{"formula": "GaZnMg₂Ba", "sg": "I4mm, No. 107", "xc": "r2SCAN", "worst-axis ρ_0λ [×10⁻¹⁶ Ω m²]": 19.1}
{"formula": "Pt₂Ni₂Ti₃As₄", "sg": "Pm, No. 6", "xc": "HSE06", "computed VBM–CBM gap [eV]": 0.00}
{"formula": "RuHf₈Te₆", "sg": "Pmmn, No. 59", "xc": "HSE06", "computed VBM–CBM gap [eV]": 0.00}
{"formula": "SrY2Ag2Al7", "sg": "R-3m", "xc": "r2SCAN", "zz component of the Ag electric-field-gradient tensor in its principal axis system [×10²¹ V/m²]": -3.91, "EFG asymmetry parameter η at the Ag site": 0.00}
{"formula": "Rh₉FeTi₂", "sg": "P4/mmm, No. 123", "xc": "r2SCAN", "shortest Fe–Rh bond length [Å]": 2.67, "shortest Rh–Rh bond length [Å]": 2.67, "shortest Ti–Rh bond length [Å]": 2.69}
{"formula": "Li3Cr2HfS6", "sg": "C2/m", "xc": "r2SCAN", "density of states at the Fermi level [per eV per atom]": 0.42}
{"formula": "BiAlNi₂Hf₂", "sg": "I-42d, No. 122", "xc": "r2SCAN", "11 component of the elastic stiffness tensor in Voigt notation [GPa]": 249, "12 component of the elastic stiffness tensor in Voigt notation [GPa]": 73.5, "13 component of the elastic stiffness tensor in Voigt notation [GPa]": 69.7, "33 component of the elastic stiffness tensor in Voigt notation [GPa]": 243, "44 component of the elastic stiffness tensor in Voigt notation [GPa]": 74.8, "66 component of the elastic stiffness tensor in Voigt notation [GPa]": 74.7}
{"formula": "C₁₁H₄F₃NS", "sg": "P-1, No. 2", "xc": "r2SCAN with spin–orbit coupling", "energy separation of the spin-split valence bands [meV]": 0.00, "k-linear spin-splitting coefficient of the valence band [eV Å]": 0.00, "energy separation of the spin-split conduction bands [meV]": 0.00, "spin-splitting coefficient α_CB [eV Å]": 0.00}
{"formula": "Ca3PBr3", "sg": "P21/m", "xc": "r2SCAN+rVV10", "computed VBM–CBM gap [eV]": 2.08}
{"formula": "PdMg₃", "sg": "P6₃cm, No. 185", "xc": "r2SCAN", "worst-axis ρ_0λ [×10⁻¹⁶ Ω m²]": 13.7}
{"formula": "ZnCrZr₂", "sg": "P4/mmm, No. 123", "xc": "r2SCAN", "Zr 4d orbital occupancy per atom": 3.3, "Zr 4d-band center vs. E_F (occupied states) [eV]": -1.85, "Cr 3d orbital occupancy per atom": 5.0, "Cr 3d-band center vs. E_F (occupied states) [eV]": -2.04, "Zn 3d orbital occupancy per atom": 9.9, "Zn 3d-band center vs. E_F (occupied states) [eV]": -7.31}
{"formula": "Al₆CuPd₅", "sg": "Cmmm, No. 65", "xc": "r2SCAN", "worst-axis ρ_0λ [×10⁻¹⁶ Ω m²]": 12.0}
{"formula": "Li3CeCl7", "sg": "Cm", "xc": "r2SCAN+rVV10", "volume per atom [Å³/atom]": 24.3}
{"formula": "ScLiKBr₅", "sg": "C2/c, No. 15", "xc": "r2SCAN with spin–orbit coupling", "electronic band gap at the r2SCAN+SOC level [eV]": 3.25}
{"formula": "CrRuP", "sg": "Pnma", "xc": "r2SCAN", "44 component of the elastic stiffness tensor in Voigt notation [GPa]": 113, "55 component of the elastic stiffness tensor in Voigt notation [GPa]": 127, "66 component of the elastic stiffness tensor in Voigt notation [GPa]": 103}
{"formula": "Pt₂YB", "sg": "P6₂22, No. 180", "xc": "r2SCAN", "average Bader charge of Y [e]": 1.86, "average Bader charge of Pt [e]": -1.07, "average Bader charge of B [e]": 0.29}